Calculated properties

formula	system	functional	remark	result
a-Al2O3 (7.2 OH/nm²)	C atom (bonded to 3 H and Al; one of 2 alike) of intact adsorbed AlMe2Cl, surface coverage 0.90 nm⁻²	HSE06 ΔSCF on r²SCAN+rVV10 geometries	its lab check passed, but had no case like this; one small patch, and a learned potential made the glass; the surface is metastable, as it has a lower form; a bond of the surface opens	core-level C 1s binding energy (from the vacuum level of the adsorbate-free surface, calibrated to one measured line) 288.50 eV
dried amorphous SiO2, with strained, exposed Si and 1.4 free OH per nm²	C atom (in C2H6Ga; bonded to 3 H and Ga; one of 2 alike) of reacted GaMe3 (split into C2H6Ga (on O) and CH3 (on Si)), coverage 0.69 per nm²	PBEsol ΔSCF on r²SCAN+rVV10 geometries	its lab check passed, but had no case like this; one small patch, and a learned potential made the glass; the surface is metastable, as it has a lower form; other products may be lower	core-level C 1s binding energy (from the vacuum level of the adsorbate-free surface, calibrated to one measured line) 289.79 eV
bare Ru(0001)	C atom (in C2H6ClSi; bonded to 3 H and Si) of reacted SiMe2Cl2 (split into C2H6ClSi (on Ru) and Cl (on Ru)), coverage 0.99 per nm²	r²SCAN ΔSCF on r²SCAN+rVV10 geometries	its lab check passed, but had no case like this; other products may be lower	core-level C 1s binding energy (from the Fermi level, calibrated to one measured line) 283.77 eV
Mo(110), with half a layer of O in threefold hollows (2×1)	C atom (bonded to 2 O and C) of intact adsorbed CF3COOH, coverage 0.89 per nm²	PBEsol ΔSCF on r²SCAN+rVV10 geometries	its lab check passed, but had no case like this; at best metastable, as a reacted form is lower	core-level C 1s binding energy (from the Fermi level, calibrated to one measured line) 287.51 eV
gaseous bis(cyclopentadienyl)dimethylhafnium (HfCp2Me2)	C atom (bonded to H, 2 C and Hf; one of 10 alike), gas phase, single molecule	PBEsol ΔSCF on r²SCAN+rVV10 geometries	its lab check passed, but lacked some of these elements	core-level C 1s binding energy (from the vacuum level, calibrated to one measured line) 290.25 eV; core-level C 1s binding-energy shift (relative to C bonded to 4 H in gaseous CH4) -0.59 eV
a-InGaZnO4 (6.9 OH/nm²)	C atom (bonded to 3 H and C) of intact adsorbed EtOH, surface coverage 0.86 nm⁻²	PBEsol ΔSCF on r²SCAN+rVV10 geometries	its lab check passed, but had no case like this; one small patch, and a learned potential made the glass; the surface is metastable, as it has a lower form	core-level C 1s binding energy (from the vacuum level of the adsorbate-free surface, calibrated to one measured line) 289.81 eV
OH-terminated m-HfO2(-111) (terminal OH: 2.3 nm⁻², bridging OH: 2.3 nm⁻²)	C atom (bonded to 3 H and N; one of 10 alike) of intact adsorbed Ta(NMe2)5, surface coverage 0.76 nm⁻²	r²SCAN ΔSCF on r²SCAN+rVV10 geometries	its lab check passed, but had no case like this; at best metastable, as a reacted form is lower	core-level C 1s binding energy (from the vacuum level of the adsorbate-free surface, calibrated to one measured line) 290.27 eV
RuAl(110) (clean surface)	C atom (bonded to H and 2 C, and to Ru of the surface; one of 4 alike) of intact adsorbed HfCp(NMe2)3, surface coverage 1.00 nm⁻²	PBEsol ΔSCF on r²SCAN+rVV10 geometries	its lab check passed, but had no case like this; partly dissociated, with a bond stretched by over 18%; at best metastable, as a reacted form is lower	core-level C 1s binding energy (from the Fermi level, calibrated to one measured line) 284.02 eV
a-Si3N4 with 4.3 NH2/nm² and 4.3 NH/nm²	C atom (in C7H6O; bonded to H, O and C, and to N of the surface) of reacted benzaldehyde (inserted into a surface Si-N bond), surface coverage 0.86 nm⁻²	HSE06 ΔSCF on r²SCAN+rVV10 geometries	its lab check passed, but had no case like this; one small patch, and a learned potential made the glass; the surface is metastable, as it has a lower form; other products may be lower	core-level C 1s binding energy (from the vacuum level of the adsorbate-free surface, calibrated to one measured line) 292.03 eV